## cubic lead diselenide (PbSe2) (Pa-3, cubic)
LDA results
remark: without LO-TO splitting
highest-frequency Γ mode without LO–TO splitting: 262 cm^-1

## tetragonal Ba2RuRhSn2 (P-4m2, tetragonal), cell parameters taken from Ba2RuRhGe2
PET-MAD-S 1.6 (machine-learned potential) results
remark: without LO-TO splitting
highest-frequency Γ mode without LO–TO splitting: 232 cm^-1

## C6N4 (P21/c)
PET-OMat-S+D3(BJ) (machine-learned potential) results
remark: without LO-TO splitting
highest-frequency Γ mode without LO–TO splitting: 2274 cm^-1

## Mo2AlC (P63/mmc), on the lattice of Ta2AlC
PET-OMat-S (machine-learned potential) results
remark: without LO-TO splitting
highest-frequency Γ mode without LO–TO splitting: 524 cm^-1

## two-layer pseudowollastonite (CaSiO3) (C2/c), +2.4% uniaxial strain along [001], other dimensions held
GGA-PBEsol results
remark: without LO-TO splitting
highest-frequency Γ mode without LO–TO splitting: 1124 cm^-1

## Ca2TlInBr5Cl (P1)
GGA-PBEsol results
remark: without LO-TO splitting
highest-frequency Γ mode without LO–TO splitting: 237 cm^-1

## tetragonal SrCr2C2 (I4/mmm, tetragonal), under biaxial strain of +1% in the (001) plane
N12 results
remark: without LO-TO splitting
highest-frequency Γ mode without LO–TO splitting: 625 cm^-1

## tetragonal KZn2AlS4 (I-42m, tetragonal)
GGA-PBEsol results
remark: without LO-TO splitting
highest-frequency Γ mode without LO–TO splitting: 453 cm^-1